Task: estimate the hybrid DFT (HSE06) result for the (100) surface of CaFe2O4-type La₂BaO₄ (terminated by a half-occupied layer of Ba over O, from the bulk band edges).
Answer: electron affinity (EA) -0.27 eV

Q: What does r2SCAN+rVV10 give for the (110) surface of rubidium hexachlorostannate in Fm3̄m, no. 225 (terminated by 2 Cl over Rb₂SnCl₂, from the bulk band edges)?
A: The electron affinity (EA) is 4.75 eV.

Q: What does DFT (r2SCAN) give for the (110) surface of Zn2GeSiP4 in I-4 (ending in ZnSiP2 over ZnGeP2, from the bulk band edges)?
A: The electron affinity (EA) is 4.19 eV.

Task: estimate the r2SCAN+rVV10 result for the (101) surface of In2Se2S in I41md (ending in half a plane of In over S, from the bulk band edges).
Answer: electron affinity (EA) 4.48 eV